Relaxed structures from a DFT study of the reaction SiH2I2* → SiH2I* + I* on Si-terminated TaSi2(10-12) precovered with 9.2 Cl per nm²

They can include metastable forms and reference structures, such as a clean host or a free molecule. Learned potentials proposed many of the starting structures, and made any amorphous part.

A slab (Cl14Si60Ta27), relaxed in rev-vdW-DF2 with the first 45 atoms held:
101
Lattice="14.3049 0 0 -4.6427 10.6756 0 0 0 27.5" pbc="T T F"
Si 10.787 1.638 6
Si 6.519 2.264 6.038
Si -0.298 5.197 6
Si 9.74 5.822 6.038
Si 2.923 8.755 6
Si -1.344 9.381 6.038
Si 13.721 0.529 6.488
Si 2.636 4.087 6.488
Si 5.857 7.646 6.488
Ta 8.317 0.564 6.88
Si 4.068 1.101 6.86
Ta 11.538 4.123 6.88
Si 7.289 4.66 6.86
Ta 0.454 7.681 6.88
Si 10.509 8.218 6.86
Ta 0.257 3.004 7.31
Ta 3.478 6.563 7.31
Ta 6.698 10.121 7.31
Ta 1.67 0.107 7.74
Ta 4.891 3.665 7.74
Ta 8.112 7.224 7.74
Si 9.069 3.049 7.759
Si -2.015 6.607 7.759
Si 1.205 10.166 7.759
Si 12.182 1.921 8.132
Si 1.098 5.48 8.132
Si 4.319 9.038 8.132
Si 6.761 2.045 8.581
Si 2.493 2.671 8.62
Si 9.981 5.604 8.581
Si 5.714 6.229 8.62
Si -1.103 9.162 8.581
Si 8.935 9.788 8.62
Si 9.695 0.936 9.069
Si -1.389 4.494 9.069
Si 1.831 8.053 9.069
Si 0.042 1.508 9.442
Si 3.263 5.067 9.442
Si 6.483 8.625 9.442
Ta 4.291 0.971 9.461
Ta 7.512 4.53 9.461
Ta 10.733 8.088 9.461
Ta 10.536 3.411 9.891
Ta -0.548 6.97 9.891
Ta 2.672 10.528 9.891
Ta 11.955 0.512 10.293
Si 5.031 3.486 10.318
Ta 0.866 4.1 10.333
Si 8.288 7.007 10.311
Ta 4.08 7.594 10.277
Si -2.809 10.601 10.323
Si 8.181 2.316 10.678
Si 11.377 5.901 10.667
Si 0.295 9.409 10.709
Si 12.809 3.091 11.19
Si 5.953 6.027 11.21
Si 9.155 9.547 11.204
Si 4.91 10.241 11.247
Si 1.667 6.692 11.279
Si 2.623 2.507 11.359
Si 5.703 1.415 11.627
Si 8.925 4.935 11.697
Si -2.181 8.496 11.777
Ta 3.555 5.03 11.947
Ta 0.207 1.336 11.986
Si -0.798 5.451 12.031
Ta 6.736 8.54 11.959
Si 10.383 1.874 12.112
Si 2.413 9.107 12.168
Ta 3.362 0.25 12.408
Ta 6.555 3.814 12.374
Ta 9.797 7.338 12.393
Ta 11.17 4.431 12.79
Si 4.387 8.005 12.803
Si 12.16 0.394 12.893
Ta 7.897 0.929 12.859
Ta 0.041 7.946 12.972
Si 1.294 4.831 13.072
Si 7.461 6.372 13.106
Si -3.667 9.921 13.216
Si 4.158 2.833 13.269
Si 8.873 3.204 13.42
Si -2.16 6.761 13.571
Si 0.928 10.528 13.605
Si 12.575 2.521 13.959
Cl 3.914 6.377 14.129
Cl 0.557 2.544 14.216
Si 6.236 9.412 14.23
Cl 6.695 5.107 14.727
Cl 9.71 8.554 14.717
Cl -2.126 10.579 14.83
Si 0.473 6.103 14.894
Cl 4.539 10.613 14.906
Cl 6.487 1.394 15.037
Cl 9.879 4.147 15.093
Cl 0.851 9.082 15.24
Cl 3.676 3.066 15.323
Cl 12.271 1.81 15.943
Cl -1.108 5.192 15.972
Cl 6.715 8.725 16.121
Cl 1.801 6.237 16.513
